First-principles data

crystal	space group	case	theory	remark	result
Hf7TiO16	P-1	(01-1) surface, ending in 2 O over 2 O and HfTiO2	DFT (r2SCAN)	-	surface energy 1.57 J/m2
V$_2$MnSe$_4$(20$\bar{1}$)	C2/m	outermost layer Se, subsurface VSe, from the bulk band edges	hybrid DFT (HSE06)	-	electron affinity 4.52 eV
Rb2ThF6	P-62m	Ba on Rb's site	r2SCAN with HSE06 band edges	further charges may be stable	emission width at 300 K (hole capture at charge 0) 0.73 eV
TiZrCa$_2$Si$_2$O$_{10}$	P$\bar{1}$	niobium incorporated on the zirconium sublattice	r2SCAN with HSE06 band edges	further charges may be stable	emission width at 300 K (hole capture at charge 0) 0.65 eV
PtN2	Pa-3	interstitial H, in the growth that favours it most	r2SCAN with HSE06 band edges	-	formation energy with Fermi level at valence band top (charge +1) 2.09 eV; formation energy with Fermi level at valence band top (charge 0) 3.38 eV; formation energy with Fermi level at valence band top (charge -1) 5.29 eV
monoclinic HfO2	P21/c	La on Hf's site next to Y on Hf's site	hybrid DFT (HSE06)	the host may rearrange around La_Hf–Y_Hf(+1); a lower state of La_Hf–Y_Hf(+1) may be missing; the host may rearrange around La_Hf–Y_Hf(0)	transition level above valence band (+1/0) 0.59 eV; transition level below conduction band (+1/0) 5.10 eV
Pt2PdAl	Fmmm	(111) surface, ending in Pd over PtAl	DFT (r2SCAN)	-	outer atoms move out from slab middle (Pd) -0.04 Å
ZnLaAsSe	R$\bar{3}$m	-	r2SCAN+rVV10	-	exfoliation energy 16.2 meV/Å²; exfoliation energy 33 meV/atom; layer ionisation energy 6.49 eV; layer electron affinity 5.87 eV; layer thickness between outermost nuclei 10.22 Å
rhombohedral BaTiO3	R3m	K on Ba's site, in the growth that favours it most	r2SCAN with HSE06 band edges	further charges may be stable	formation energy with Fermi level at valence band top (charge -1) 1.99 eV
ordered Sr$_{0.5}$Ca$_{1.5}$Ge	Pmc2$_1$	manganese incorporated on the calcium sublattice, 2a position with (x, y, z) = (0, 0.33, 0.37)	r2SCAN with HSE06 band edges	-	unpaired electrons (charge 0) 5
ScAgBaTe$_3$(10$\bar{1}$)	P2$_1$/m	outermost layer Ba, subsurface Te	r2SCAN+rVV10	-	surface energy 0.63 J/m2
antiperovskite PbSr$_3$O(111)	Pm$\bar{3}$m	outermost layer a half layer of O, subsurface Sr$_3$Pb	r2SCAN+rVV10	-	outer atoms move out from slab middle (O) -0.43 Å